Computed values

According to harmonic transition-state theory on optB88-vdW//rev-vdW-DF2, the surface reaction N2O(ad) → N2(ad) + O(ad) on ethylbenzene-modified Mo(110) (1.7 molecules nm⁻²) (1.75 nm² cell, PhEt: ethylbenzene) (remark: the same calculation in rev-vdW-DF2 missed its lab check on clean surfaces' barriers; the layer rearranges into a higher form than its reference, and a lower one may exist; the search may have missed a lower arrangement of the layer; no saddle was found on the path) has a log10 of the reverse rate coefficient in s⁻¹ per surface site at 300 °C, for unit coverages of the reacting species of -16.7 and a log10 of the reactive sticking probability at 300 °C, assuming no blocking by the layer of 0.0.

According to harmonic transition-state theory on optB88-vdW//rev-vdW-DF2, the reaction RhCl(CO)2* + AlH3* → AlH3Cl* + Rh(CO)2* on Rh(111) (remark: the same calculation in rev-vdW-DF2 missed its lab check on barriers; a ligand is bound by another atom than usual) has a log10 of the reverse rate coefficient in s⁻¹ per surface site at 300 °C, for unit coverages of the reacting species of 0.0.

According to harmonic transition-state theory on optB88-vdW//rev-vdW-DF2, NH* → H* + N* on NH-precovered Ir(211) (9.1 NH/nm²) (1.09 nm² cell) (remark: the same calculation in rev-vdW-DF2 missed its lab check on clean surfaces' barriers; the layer rearranges into a higher form than its reference, and a lower one may exist; the barrier may be too high, as the path starts above the reactants' lowest state) has a log10 of the reverse rate coefficient in s⁻¹ per surface site at 300 °C, for unit coverages of the reacting species of 6.6.